Simulation summary

## monoclinic ZrO2 (P21/c), C on O's site, on the O site with 3 Zr neighbours at a mean 2.09 Å, net spin 0 μB at charge +4 and 1 μB at charge +3
HISS results
remark: it has rearranged away from the named sites; such values missed their lab check
relaxation energy in charge state +4, from the equilibrium geometry of charge state +3: 1.42 eV
HR factor, q = +4, starting at the q = +3 geometry: 31
effective phonon energy ħΩ in charge state +4, along the +4/+3 configuration coordinate: 41 meV
relaxation energy in charge state +3, from the equilibrium geometry of charge state +4: 1.38 eV
HR factor, q = +3, starting at the q = +4 geometry: 30
effective phonon energy ħΩ in charge state +3, along the +4/+3 configuration coordinate: 41 meV